Computed values

ωB97X-D3(BJ) run on initial complex of NbHCl4 with AlH3 on the gas-phase ligand-exchange pathway to NbH2Cl3 + AlH2Cl, singlet finished: entropy with respect to the infinitely separated reactants (298 K, 1 bar) = -157.6 J/(mol K), r(Nb–Al) for the extra bond linking the two reactants = 2.84 Å, Mayer bond index of the additional Nb–Al bond joining the two reactants = 0.45, r(H–Al) for the extra bond linking the two reactants = 1.72 Å, Mayer bond index of the additional H–Al bond joining the two reactants = 0.41, sum of Hirshfeld charges on the atoms of the first reactant = 0.04 e
ωB97X-D3(BJ) run on the reactant complex of the gas-phase protolysis MoClF3 + HF → MoF4 + HCl, triplet finished: entropy with respect to the infinitely separated reactants (298 K, 1 bar) = -122.9 J/(mol K), sum of Hirshfeld charges on the atoms of the first reactant = -0.13 e, sum of atomic spin populations over the first reactant = 1.98
ωB97X-D3(BJ) run on prereaction adduct in the vapor-phase silylation MoF5 + SiH2Cl2 → Mo(SiHCl2)F4 + HF, doublet finished: entropy with respect to the infinitely separated reactants (298 K, 1 bar) = -166.4 J/(mol K), r(Mo–Cl) for the extra bond linking the two reactants = 2.65 Å, Mayer bond index of the additional Mo–Cl bond joining the two reactants = 0.43, sum of Hirshfeld charges on the atoms of the first reactant = -0.17 e, sum of atomic spin populations over the first reactant = 0.99
ωB97X-D3(BJ) run on the reactant complex of the gas-phase abstraction Rh(C2H4)2(acac) + Br → Rh(CH3C(O)CHC(CH2)O)(C2H4)2 + HBr, doublet; acac: acetylacetonate finished: entropy with respect to the infinitely separated reactants (298 K, 1 bar) = -121.0 J/(mol K), r(Rh–Br) for the extra bond linking the two reactants = 2.58 Å, Mayer bond index of the additional Rh–Br bond joining the two reactants = 0.86, sum of Hirshfeld charges on the atoms of the first reactant = 0.36 e, sum of atomic spin populations over the first reactant = 0.76
ωB97X-D3(BJ) run on reactant complex of the gas-phase abstraction Ru(EtCp)(dmpd) + F → Ru(CH3C(CH2)CHC(CH2)CH2)(EtCp) + HF, doublet; dmpd: 2,4-dimethylpentadienyl finished: entropy with respect to the infinitely separated reactants (298 K, 1 bar) = -113.1 J/(mol K), r(Ru–F) for the extra bond linking the two reactants = 1.97 Å, Mayer bond index of the additional Ru–F bond joining the two reactants = 0.62, sum of Hirshfeld charges on the atoms of the first reactant = 0.34 e, sum of atomic spin populations over the first reactant = 0.91
ωB97X-D3(BJ) run on an intermediate of the gas-phase protolysis Ru(Me-amd)2(CO)2 + HCl → Ru(Me-amd)Cl(CO)2 + HMe-amd, singlet, whose only reacting bonds are the old Ru-N and the new H-N; HMe-amd: N,N'-dimethylacetamidine, Me-amd: N,N'-dimethylacetamidinate finished: entropy with respect to the infinitely separated reactants (298 K, 1 bar) = -159.1 J/(mol K), sum of Hirshfeld charges on the atoms of the first reactant = 0.47 e
ωB97X-D3(BJ) run on the reactant complex of the gas-phase oxygen transfer CuI + N2O → CuOI + N2, singlet finished: entropy with respect to the infinitely separated reactants (298 K, 1 bar) = -138.2 J/(mol K), r(Cu–N) for the extra bond linking the two reactants = 1.91 Å, Mayer bond index of the additional Cu–N bond joining the two reactants = 0.35, sum of Hirshfeld charges on the atoms of the first reactant = -0.11 e
ωB97X-D3(BJ) run on the reactant complex of the gas-phase ligand exchange Ir(EtCp)(cod) + AlCl3 → Ir(cod)Cl + Al(EtCp)Cl2, singlet; cod: 1,5-cyclooctadiene finished: entropy with respect to the infinitely separated reactants (298 K, 1 bar) = -178.9 J/(mol K), C–Al bond length for the shorter additional bond between the two reactants = 2.23 Å, Mayer BO (C-Al, shorter additional reactant–reactant bond) = 0.40, r(C-Al) for the longer additional inter-reactant bond = 2.60 Å, bond order (Mayer) of the longer extra carbon–aluminum bond joining the two reactants = 0.16, r(H–Al) for the extra bond linking the two reactants = 2.02 Å
ωB97X-D3(BJ) run on gas-phase complex formed between MoBr4 and (CH3)3CNH2 before protolysis releases HBr and leaves Mo((CH3)3CNH)Br3, triplet finished: entropy with respect to the infinitely separated reactants (298 K, 1 bar) = -168.3 J/(mol K), sum of Hirshfeld charges on the atoms of the first reactant = -0.18 e, sum of atomic spin populations over the first reactant = 1.96
ωB97X-D3(BJ) run on product complex in the W(CH2)(CH3)5 + NH3 abstraction channel of the gas-phase W(CH3)6 + NH2 reaction, doublet finished: entropy with respect to the infinitely separated reactants (298 K, 1 bar) = -147.3 J/(mol K), r(W–N) for the extra bond linking the two reactants = 2.32 Å, Mayer bond index of the additional W–N bond joining the two reactants = 0.46, sum of Hirshfeld charges on the atoms of the first reactant = -0.12 e, sum of atomic spin populations over the first reactant = 0.99
ωB97X-D3(BJ) run on product complex of the gas-phase reaction Ru(dmpd)2 + Si(NH2)4 → Ru(dmpd)(NH2) + Si(NH2)3(CH(C(CH2)(CH3))2), singlet; second reactant: a molecular model of an amino group; surface modeled: silicon nitride; dmpd: 2,4-dimethylpentadienyl finished: entropy with respect to the infinitely separated reactants (298 K, 1 bar) = -161.4 J/(mol K), Ru–N bond length for the shorter additional bond between the two reactants = 2.22 Å, Mayer BO (Ru-N, shorter additional reactant–reactant bond) = 0.36, r(Ru-N) for the longer additional inter-reactant bond = 2.23 Å, bond order (Mayer) of the longer extra ruthenium–nitrogen bond joining the two reactants = 0.35, r(Ru–Si) for the extra bond linking the two reactants = 2.72 Å
ωB97X-D3(BJ) run on pre-reaction complex of the gas-phase protonolysis Ta(N(CH3)2)5 + H2O2 → Ta(N(CH3)2)4(OOH) + HN(CH3)2, singlet finished: entropy with respect to the infinitely separated reactants (298 K, 1 bar) = -182.2 J/(mol K), sum of Hirshfeld charges on the atoms of the first reactant = -0.07 e